DFT results

* cubic hafnium oxide (Fm-3m): GGA-PBEsol density 10.88 g/cm³, mean nearest-neighbour (NN) spacing 2.185 angstrom, length of lattice vector a 5.047 angstrom, ⟨d⟩ from the Hf site to its 8 NNs 2.185 angstrom [measured: density = 10.3 g/cm³ (fluorite, high-temperature phase), a = 5.08 Å (cubic fluorite)]